DFT results

[optB88-vdW//r2SCAN+rVV10] clean tungsten (110) surface, H2O adsorbed on a full inhibitor layer of ethanethiol (bound by EtSH → C2H5S* + ½ H2; 6.1 per nm²), 1.48 nm² periodic slab model (remark: r2SCAN+rVV10 missed its lab check on layers' densities and losses): adsorption energy for molecular (undissociated) adsorption, negative if favourable = -0.13 eV
[optB88-vdW//r2SCAN+rVV10] OH-terminated amorphous SiO2 (4.1 OH nm⁻²), bis(ethylcyclopentadienyl)ruthenium adsorbed on a full inhibitor layer of (tert-butyl)(dimethylamino)dimethylsilane (bound by SiMe2(tBu)(NMe2) + H* → SiC6H15* + C2H7N; 2.1 per nm²), less one molecule per cell,, 1.45 nm² periodic slab model (remark: not checked against measurements; one patch of a glass that a learned potential made; the slab has a lower form): adsorption energy for molecular (undissociated) adsorption, negative if favourable = -1.25 eV
[r2SCAN+rVV10] Cu2O(100) with 5.6 bridging OH per nm² (a model of copper's native oxide), carrying the product of MoCp2H2 → MoH(C5H5)2* + H*, H2 adsorbed, 1.43 nm² cell (remark: not checked against measurements): adsorption energy for molecular (undissociated) adsorption, negative if favourable = -0.09 eV
[rev-vdW-DF2//r2SCAN+rVV10] amorphous MoO3 with an OH density of 4.1 nm⁻², as a model of native Mo oxide, HfCl4 adsorbed on a full inhibitor layer of bis(dimethylamino)dimethylsilane (bound by SiMe2(NMe2)2 + H* → SiC4H12N* + C2H7N; 2.0 per nm²), 1.46 nm² periodic slab model (remark: not checked against measurements; one patch of a glass that a learned potential made): adsorption energy for molecular (undissociated) adsorption, negative if favourable = -0.88 eV
[optB88-vdW//r2SCAN+rVV10] clean copper (111) surface, (ethylcyclopentadienyl)(pyrrolyl)ruthenium adsorbed on a full inhibitor layer of butanethiol (bound by BuSH → C4H9S* + ½ H2; 6.1 per nm²), 1.48 nm² periodic slab model (remark: not checked against measurements): adsorption energy for molecular (undissociated) adsorption, negative if favourable = -0.57 eV
[ωB97M-V//r2SCAN+rVV10] (-111) facet of monoclinic HfO2 bearing 2.3 terminal and 2.3 bridging hydroxyl (OH) groups per square nanometer, Mo(CO)6 adsorbed, 1.31 nm² periodic slab model (remark: not checked against measurements): adsorption energy for molecular (undissociated) adsorption, negative if favourable = -0.95 eV
[rev-vdW-DF2//r2SCAN+rVV10] clean ruthenium (0001) surface, bis(acetylacetonato)dicarbonylruthenium adsorbed on a full inhibitor layer of acetylacetone (enol) (bound by Hacac → C5H7O2* + ½ H2; 2.5 per nm²), 1.57 nm² periodic slab model (remark: not checked against measurements; the adsorbed precursor has a lower state, perhaps behind a barrier; the inhibitors move aside, over an unknown barrier): adsorption energy for molecular (undissociated) adsorption, negative if favourable = -0.65 eV
[r2SCAN+rVV10] clean molybdenum (110) surface, MoF6 adsorbed on a full inhibitor layer of butylphosphonic acid (bound by BuPO3H2 → PC4H10O3* + ½ H2; 5.9 per nm²), 1.54 nm² periodic slab model (remark: not checked against measurements; the adsorbed precursor is ionized, so this holds only at about one per cell): adsorption energy for molecular (undissociated) adsorption, negative if favourable = -1.52 eV
[rev-vdW-DF2//r2SCAN+rVV10] OH-terminated amorphous Al2O3 (7.2 OH nm⁻²), bis(acetylacetonato)dioxomolybdenum adsorbed on a full inhibitor layer of aniline (bound by aniline + OH* → C6H6N* + H2O; 4.5 per nm²), 1.11 nm² periodic slab model (remark: not checked against measurements; crowded by its periodic images; one patch of a glass that a learned potential made; the slab has a lower form): adsorption energy for molecular (undissociated) adsorption, negative if favourable = -0.74 eV
[optB88-vdW//r2SCAN+rVV10] bare TiN(100) surface, Mo(CO)6 adsorbed on a full inhibitor layer of (dimethylamino)dimethyl(octyl)silane (bound by SiMe2(nOct)(NMe2) → SiC12H28N* + ½ H2; 1.1 per nm²), 1.78 nm² periodic slab model (remark: not checked against measurements): adsorption energy for molecular (undissociated) adsorption, negative if favourable = -1.01 eV
[rev-vdW-DF2//r2SCAN+rVV10] disordered RuO2 on Ru(0001) with an OH density of 3.8 nm⁻² (ruthenium native-oxide model), bis(ethylcyclopentadienyl)ruthenium adsorbed on a full inhibitor layer of bis(dimethylamino)dimethylsilane (bound by SiMe2(NMe2)2 + H* → SiC4H12N* + C2H7N; 1.9 per nm²), 1.57 nm² periodic slab model (remark: not checked against measurements; its electronic state is in doubt; one patch of a glass that a learned potential made): adsorption energy for molecular (undissociated) adsorption, negative if favourable = -0.68 eV
[optB88-vdW//r2SCAN+rVV10] Ge(100)-(2×1):H with one H per dimer atom, bis(ethylcyclopentadienyl)ruthenium adsorbed, 1.28 nm² periodic slab model (remark: not checked against measurements): adsorption energy for molecular (undissociated) adsorption, negative if favourable = -0.86 eV
[optB88-vdW//r2SCAN+rVV10] wurtzite ZnO(0001) surface hydroxylated with 5.6 OH/nm² at bridging sites, tetrakis(dimethylamido)hafnium adsorbed on a full inhibitor layer of aniline (bound by aniline + OH* → C6H6N* + H2O; 4.9 per nm²), 1.44 nm² periodic slab model (remark: not checked against measurements; the polar slab has an unscreened field): adsorption energy for molecular (undissociated) adsorption, negative if favourable = -0.88 eV
[r2SCAN+rVV10] amorphous WO3 with 4.1 OH per nm² (a model of tungsten's native oxide), carrying the product of O-H* + Ru(EtCp)(NC4H4) → O-Ru(EtCp)* + pyrrole, H2 adsorbed, 1.46 nm² periodic slab model (remark: not checked against measurements; includes a rearrangement of the surface; one patch of a glass that a learned potential made; the reference surface relaxed to a lower form): adsorption energy for molecular (undissociated) adsorption, negative if favourable = -0.46 eV
[optB88-vdW//r2SCAN+rVV10] OH-terminated amorphous TiO2 (4.1 OH nm⁻²), Mo(C6H6)2 adsorbed, 1.46 nm² periodic slab model (remark: not checked against measurements; a structure isn't fully relaxed; an electron probably moves on adsorption; one patch of a glass that a learned potential made; the adsorbed molecule is an ion): adsorption energy for molecular (undissociated) adsorption, negative if favourable = -1.54 eV
[optB88-vdW//r2SCAN+rVV10] a-Ta2O5 (4.7 OH/nm²) bearing O-MoO2(acac)* formed by O-H* + MoO2(acac)2 → O-MoO2(acac)* + Hacac, H2 adsorbed, 1.27 nm² periodic slab model (remark: not checked against measurements; one patch of a glass that a learned potential made; the precursor's own reaction is doubtful; the reference surface relaxed to a lower form; the slab has a lower form): adsorption energy for molecular (undissociated) adsorption, negative if favourable = -0.14 eV
[rev-vdW-DF2//r2SCAN+rVV10] distorted cubic TaN(100), bare, tetrakis(dimethylamido)hafnium adsorbed on a full inhibitor layer of 3-hexyne (bound by hexyne → C6H9* + ½ H2; 3.2 per nm²), 1.54 nm² periodic slab model (remark: not checked against measurements; its electronic state is in doubt; the ideal slab's distortion is peculiar to this cell): adsorption energy for molecular (undissociated) adsorption, negative if favourable = -0.69 eV
[HSE06-D3(BJ)//r2SCAN+rVV10] β-Si3N4(0001) with Si-H and NH surface densities of 6.0 and 6.0 nm⁻², bis(ethylcyclopentadienyl)ruthenium adsorbed, 1.50 nm² periodic slab model (remark: not checked against measurements): adsorption energy for molecular (undissociated) adsorption, negative if favourable = -0.93 eV
[r2SCAN+rVV10] bare TiSi2 (C54) (001), tetrakis(dimethylamido)hafnium adsorbed on a full inhibitor layer of ethanol (bound by EtOH → C2H5O* + H*; 5.1 per nm²), less one molecule per cell,, 1.57 nm² periodic slab model (remark: not checked against measurements; the slab has a lower form): adsorption energy for molecular (undissociated) adsorption, negative if favourable = -0.83 eV
[rev-vdW-DF2//r2SCAN+rVV10] clean cobalt (0001) surface, bis(ethylcyclopentadienyl)ruthenium adsorbed on a full inhibitor layer of butylphosphonic acid (bound by BuPO3H2 → PC4H10O3* + ½ H2; 5.4 per nm²), less one molecule per cell,, 1.47 nm² periodic slab model (remark: not checked against measurements): adsorption energy for molecular (undissociated) adsorption, negative if favourable = -0.68 eV
[rev-vdW-DF2//r2SCAN+rVV10] hydroxylated monoclinic ZrO2(-111), with 4.5 bridging OH per nm², MoCl5 adsorbed on a full inhibitor layer of butanal (bound by butanal + H* → C4H9O*; 3.0 per nm²), less one molecule per cell,, 1.33 nm² cell (remark: not checked against measurements): adsorption energy for molecular (undissociated) adsorption, negative if favourable = -1.32 eV
[HSE06-D3(BJ)//r2SCAN+rVV10] AlN(0001), with NH2 on three in four of the top Al atoms and NH3 on the rest, carrying the product of N-H* + MoCp2H2 → N-MoH2(C5H5)* + CpH, H2 adsorbed, 1.00 nm² cell (remark: not checked against measurements; the polar slab has an unscreened field; the precursor's own reaction is doubtful): adsorption energy for molecular (undissociated) adsorption, negative if favourable = -0.10 eV